DFT results

Compound, Space group, Method, Remark, Result
MnCrTiO6, P42nm, r²SCAN+U, has imaginary modes, largest imaginary phonon frequency -163 1/cm
Ruddlesden-Popper Ba3S7Zr2, No. 139, r²SCAN+rVV10, has imaginary modes, largest imaginary phonon frequency -63 1/cm; ω_max 460 1/cm; highest zone-center longitudinal optical phonon frequency 433 1/cm
BaSrZnWO6, F-43m, r²SCAN, has imaginary modes, largest imaginary phonon frequency -67 1/cm; ω_max 840 1/cm
PbS2, Pa-3, r²SCAN+rVV10, has imaginary modes, largest imaginary phonon frequency -17 1/cm; ω_max 489 1/cm
La4CoO8, C2/c, r²SCAN+U, has imaginary modes, largest imaginary phonon frequency -25 1/cm; ω_max 697 1/cm; highest zone-center longitudinal optical phonon frequency 675 1/cm
vacancy-ordered double perovskite K2PdCl6, Fm-3m, r²SCAN, has imaginary modes, largest imaginary phonon frequency -13 1/cm; ω_max 357 1/cm; highest zone-center longitudinal optical phonon frequency 355 1/cm
BWO, No. 41, r²SCAN, has imaginary modes, largest imaginary phonon frequency -36 1/cm; ω_max 989 1/cm
bismuth tantalate, No. 30, r²SCAN, has imaginary modes, largest imaginary phonon frequency -58 1/cm; ω_max 820 1/cm
AgErS2, No. 109, r²SCAN, has imaginary modes, largest imaginary phonon frequency -70 1/cm; ω_max 344 1/cm; highest zone-center longitudinal optical phonon frequency 325 1/cm
RbRuF6, R-3m, r²SCAN, has imaginary modes, largest imaginary phonon frequency -40 1/cm; ω_max 707 1/cm; highest zone-center longitudinal optical phonon frequency 701 1/cm
NiO6SbV, No. 163, r²SCAN+U, has imaginary modes, largest imaginary phonon frequency -45 1/cm; ω_max 711 1/cm
LaWN3, Amm2, r²SCAN, has imaginary modes, largest imaginary phonon frequency -129 1/cm